With r²SCAN, we obtain for Mg2Pd5P2 [P4/mmm] a ΔHf of -0.68 eV/atom.

With r²SCAN, we obtain for the lanthanum magnesium germanide La3Mg7Ge4 [C2/m, #12] a real relative permittivity (n² − k²) at 633 nm of 3.0 and an optical dielectric constant (imaginary part, 633 nm) of 23.

Calculations on the Mg-Ni-In compound Mg3Ni2In4 [C2/m, #12] with r²SCAN yield a mean atomic volume of 20.0 A^3/atom.

With r²SCAN, we obtain for the Ca-Mg-Al compound Ca3MgAl [Pm-3m, #221] an Im ε_inter at ħω = 3 eV of 5.6 and an Im ε_inter at ħω = 5 eV of 2.3.

Calculations on MnCa2SbO6 [P21/m, #11] with HSE06 yield a maximum absolute site-projected moment within Mn spheres of 3.38 μB.

Calculations on the cerium plutonium oxide CePu4O10 [I4/mmm, #139] with r2SCAN+U yield a mean Ce Bader volume of 14.9 Å^3, a mean Pu Bader volume of 15.2 Å^3 and a mean O Bader volume of 12.3 Å^3.

With r2SCAN+U+rVV10, we obtain for FeBrCl2 [Imma] a mean Fe Bader volume of 10.6 Å^3, a mean Br Bader volume of 35.0 Å^3 and a mean Cl Bader volume of 29.1 Å^3.

Calculations on La2MgNi [P4/mmm] with r²SCAN yield a colour parameter L* of 81, a colour parameter a* of -2, a yellowness (b*) of 6 and a CIELAB chroma of 7.

Calculations on Pd4La2GeP3 [P-4m2, #115] with r²SCAN yield a calculated band-gap energy of 0.00 eV.

Calculations on RhPSe [P213, #198] with r²SCAN yield a VB1–VB2 splitting of 0.06 eV.

With r2SCAN+rVV10, we obtain for the strontium cobalt boride SrCoB [P4/nmm, #129] (remark: metallic, and in good metals electrons carry most of the heat) a r²SCAN Wiedemann-Franz electronic thermal conductivity κel at 300 K of 39 W/(m K), a bulk-to-shear modulus ratio of 1.87, a longitudinal sound velocity vL of 4.70 km s⁻¹, a transverse speed of sound of 2.63 km s⁻¹, a mean sound speed of 2.92 km s⁻¹, a characteristic Debye temperature Θ of 325 K and a minimum phonon thermal conductivity of 0.77 W/(m K).

With r²SCAN, we obtain for ordered BaMg2Ge1.5Si0.5 [P-4m2, #115] an electron occupation of the 3p subshell per silicon atom of 3.6 and a centre of gravity of the occupied Si 3p states with respect to the Fermi energy of -2.03 eV.